hexagonal Y$_{2}$CTe (P6$_{3}$/mmc) by r²SCAN → real part of the relative permittivity at 633 nm 12, imaginary part of the dielectric function at 633 nm 8.1
monoclinic Ba$_{4}$Pt$_{2}$Au$_{5}$ (P2/m) by r²SCAN → real part of the relative permittivity at 633 nm 1.6, imaginary part of the dielectric function at 633 nm 11
Ag3BiO4 (P-43n) by r²SCAN → real part of the relative permittivity at 633 nm 7.0, imaginary part of the dielectric function at 633 nm 2.0
tetragonal MgPd$_{6}$Te (P4/mmm) by r²SCAN → real part of the relative permittivity at 633 nm -2.4, imaginary part of the dielectric function at 633 nm 28
monoclinic Ag$_{5}$As (Cm) by r²SCAN → real part of the relative permittivity at 633 nm -15, imaginary part of the dielectric function at 633 nm 23
tetragonal Ba$_{2}$Zn$_{3}$SnGe$_{4}$ (P-4m2) by r²SCAN → real part of the relative permittivity at 633 nm 4.7, imaginary part of the dielectric function at 633 nm 23
TaSe2 (C2/m) by r2SCAN+rVV10 → real part of the relative permittivity at 633 nm -1.0, imaginary part of the dielectric function at 633 nm 12
Sr2Eu(AsO4)2 (R-3m) by r²SCAN → real part of the relative permittivity at 633 nm 3.5, imaginary part of the dielectric function at 633 nm 0.32
orthorhombic Ti$_{3}$CrRh$_{2}$ (Cmmm) by r²SCAN → real part of the relative permittivity at 633 nm -2.9, imaginary part of the dielectric function at 633 nm 38
hexagonal ZrOs$_{2}$ (P6$_{3}$/mmc) by r²SCAN → real part of the relative permittivity at 633 nm -3.7, imaginary part of the dielectric function at 633 nm 36
tetragonal Sr$_{2}$Au$_{3}$InGa$_{4}$ (P-4m2) by r²SCAN → real part of the relative permittivity at 633 nm -4.0, imaginary part of the dielectric function at 633 nm 21
orthorhombic Ti$_{2}$Zn$_{3}$Ga$_{3}$ (Pmmm) by r²SCAN → real part of the relative permittivity at 633 nm 8.6, imaginary part of the dielectric function at 633 nm 21
orthorhombic CaCu$_{5}$P$_{2}$ (Immm) by r²SCAN → real part of the relative permittivity at 633 nm 2.8, imaginary part of the dielectric function at 633 nm 6.3
monoclinic Sc$_{2}$Mg$_{3}$Pt$_{4}$ (C2/m) by r²SCAN → real part of the relative permittivity at 633 nm -11, imaginary part of the dielectric function at 633 nm 15
monoclinic Ca$_{2}$NiGa$_{2}$ (C2/m) by r²SCAN → real part of the relative permittivity at 633 nm -7.8, imaginary part of the dielectric function at 633 nm 18
CaNi2In5 (Immm) by r²SCAN → real part of the relative permittivity at 633 nm -5.3, imaginary part of the dielectric function at 633 nm 19
hexagonal Ho$_{3}$Rh$_{9}$Sn$_{3}$Si$_{2}$ (P-62m) by r²SCAN → real part of the relative permittivity at 633 nm 1.1, imaginary part of the dielectric function at 633 nm 21
tetragonal Zr$_{8}$C$_{4}$O (P-4m2) by r²SCAN → real part of the relative permittivity at 633 nm 1.4, imaginary part of the dielectric function at 633 nm 13
tetragonal IrPdPt$_{2}$ (P4/mmm) by r²SCAN → real part of the relative permittivity at 633 nm -26, imaginary part of the dielectric function at 633 nm 26
monoclinic Au$_{3}$Sn$_{2}$Sb$_{2}$ (C2/m) by r2SCAN+rVV10 → real part of the relative permittivity at 633 nm -16, imaginary part of the dielectric function at 633 nm 29
orthorhombic ordered Sr$_{0.5}$Ca$_{0.5}$Cu$_{2}$ (Immm) by r²SCAN → real part of the relative permittivity at 633 nm -5.5, imaginary part of the dielectric function at 633 nm 9.3
orthorhombic ordered LaTe$_{0.2}$S$_{0.8}$ (Immm) by r2SCAN+rVV10 → real part of the relative permittivity at 633 nm -2.2, imaginary part of the dielectric function at 633 nm 2.2
monoclinic PtCu$_{5}$ (C2/m) by r²SCAN → real part of the relative permittivity at 633 nm -11, imaginary part of the dielectric function at 633 nm 16
Au5InSb (P4/mmm) by r²SCAN → real part of the relative permittivity at 633 nm -19, imaginary part of the dielectric function at 633 nm 13